{"compound": "Pd₃Tl₂S₂", "space_group": "R3̄m", "method": "r2SCAN", "electron phonon coupling lambda": 0.44, "three lowest branches share of lambda [%]": 31, "superconducting temperature [K]": 0.27, "superconducting temperature anisotropic [K]": 0.34, "superconducting temperature by McMillan's formula [K]": 0.34, "superconducting temperature by Allen and Dynes formula [K]": 0.34}
{"compound": "LaRh₃", "space_group": "R3̄m", "method": "r2SCAN", "electron phonon coupling lambda": 1.12, "three lowest branches share of lambda [%]": 50, "superconducting temperature [K]": 5.8, "superconducting temperature anisotropic [K]": 6.2, "superconducting temperature by McMillan's formula [K]": 6.0, "superconducting temperature by Allen and Dynes formula [K]": 6.5, "experimental value": "LaRh3 (CeNi3 type, P63/mmc): superconducting temperature = 2.6 K"}
{"compound": "MgZr₃N", "space_group": "Pm3̄m", "method": "r2SCAN", "electron phonon coupling lambda": 0.38, "three lowest branches share of lambda [%]": 36, "superconducting temperature [K]": 0.22, "superconducting temperature anisotropic [K]": 0.26, "superconducting temperature by McMillan's formula [K]": 0.25, "superconducting temperature by Allen and Dynes formula [K]": 0.26}
{"compound": "Ag₃Sb", "space_group": "Pmm2", "method": "PBEsol + spin-orbit coupling", "electron phonon coupling lambda": 0.62, "three lowest branches share of lambda [%]": 59, "superconducting temperature [K]": 1.1, "superconducting temperature anisotropic [K]": 1.2, "superconducting temperature by McMillan's formula [K]": 1.3, "superconducting temperature by Allen and Dynes formula [K]": 1.3}
{"compound": "Co₃SnGe₂", "space_group": "P6/mmm", "method": "PBEsol + spin-orbit coupling", "electron phonon coupling lambda": 0.25, "three lowest branches share of lambda [%]": 29, "superconducting temperature [K]": 0.00, "superconducting temperature anisotropic [K]": 0.00, "Sommerfeld coefficient with phonon enhancement [mJ/(K² mol of formula units)]": 6.2, "states of both spins at Fermi level [per eV per atom]": 0.35}
{"compound": "niobium metal (Nb)", "space_group": "Cccm", "method": "r2SCAN", "electron phonon coupling lambda": 0.90, "three lowest branches share of lambda [%]": 36, "superconducting temperature [K]": 6.3, "superconducting temperature anisotropic [K]": 6.4, "superconducting temperature by McMillan's formula [K]": 6.6, "superconducting temperature by Allen and Dynes formula [K]": 7.0, "experimental value": "Nb (Im-3m): electron–phonon coupling constant = 0.97 (empirical, from tunnelling or Tc measurements), superconducting temperature = 9.46 K (zero field)"}
{"compound": "MnNi₆Zn", "space_group": "P4/mmm", "method": "PBEsol", "electron phonon coupling lambda (carriers by spin, minority)": 0.21, "transport electron phonon coupling (carriers by spin, minority)": 0.23}
{"compound": "Mg2IrAg2", "space_group": "I4/mmm", "method": "r2SCAN", "electron phonon coupling lambda": 0.21, "three lowest branches share of lambda [%]": 41, "superconducting temperature [K]": 0.00, "superconducting temperature anisotropic [K]": 0.00, "Sommerfeld coefficient with phonon enhancement [mJ/(K² mol of formula units)]": 3.9, "states of both spins at Fermi level [per eV per atom]": 0.28}
{"compound": "CsCl-type LuHg", "space_group": "Pm3̄m", "method": "PBEsol + spin-orbit coupling", "electron phonon coupling lambda": 0.47, "three lowest branches share of lambda [%]": 67, "superconducting temperature [K]": 0.38, "superconducting temperature anisotropic [K]": 0.39, "superconducting temperature by McMillan's formula [K]": 0.44, "superconducting temperature by Allen and Dynes formula [K]": 0.45}
{"compound": "TiGeSb", "space_group": "P4/nmm", "method": "PBEsol + spin-orbit coupling", "electron phonon coupling lambda": 0.29, "three lowest branches share of lambda [%]": 23, "superconducting temperature [K]": 0.00, "superconducting temperature anisotropic [K]": 0.00, "Sommerfeld coefficient with phonon enhancement [mJ/(K² mol of formula units)]": 3.9, "states of both spins at Fermi level [per eV per atom]": 0.43}
{"compound": "Gd2CCl", "space_group": "R-3m", "method": "PBEsol", "electron phonon coupling lambda (carriers by spin, minority)": 0.27, "transport electron phonon coupling (carriers by spin, minority)": 0.29}
{"compound": "Rh₂Sb", "space_group": "Pnma", "method": "r2SCAN", "electron phonon coupling lambda": 0.35, "three lowest branches share of lambda [%]": 18, "superconducting temperature [K]": 0.00, "superconducting temperature anisotropic [K]": 0.10, "Sommerfeld coefficient with phonon enhancement [mJ/(K² mol of formula units)]": 5.5, "states of both spins at Fermi level [per eV per atom]": 0.57}
{"compound": "ZrIn3", "space_group": "I4/mmm", "method": "r2SCAN", "electron phonon coupling lambda": 0.23, "three lowest branches share of lambda [%]": 30, "superconducting temperature [K]": 0.00, "superconducting temperature anisotropic [K]": 0.00, "Sommerfeld coefficient with phonon enhancement [mJ/(K² mol of formula units)]": 3.7, "states of both spins at Fermi level [per eV per atom]": 0.32}
{"compound": "rhodium diselenide (RhSe₂)", "space_group": "Pnma", "method": "PBEsol", "electron phonon coupling lambda": 0.25, "three lowest branches share of lambda [%]": 13, "superconducting temperature [K]": 0.00, "superconducting temperature anisotropic [K]": 0.00, "Sommerfeld coefficient with phonon enhancement [mJ/(K² mol of formula units)]": 2.8, "states of both spins at Fermi level [per eV per atom]": 0.31, "experimental value": "RhSe2 (C2, Pa-3): superconducting temperature = 6 K"}
{"compound": "rhombohedral trinickel diselenide", "space_group": "R32", "method": "r2SCAN", "electron phonon coupling lambda": 0.15, "three lowest branches share of lambda [%]": 26, "superconducting temperature [K]": 0.00, "superconducting temperature anisotropic [K]": 0.00, "Sommerfeld coefficient with phonon enhancement [mJ/(K² mol of formula units)]": 6.0, "states of both spins at Fermi level [per eV per atom]": 0.44}
{"compound": "PdGa", "space_group": "P213", "method": "r2SCAN", "electron phonon coupling lambda": 0.27, "three lowest branches share of lambda [%]": 21, "superconducting temperature [K]": 0.00, "superconducting temperature anisotropic [K]": 0.00, "Sommerfeld coefficient with phonon enhancement [mJ/(K² mol of formula units)]": 1.5, "states of both spins at Fermi level [per eV per atom]": 0.25}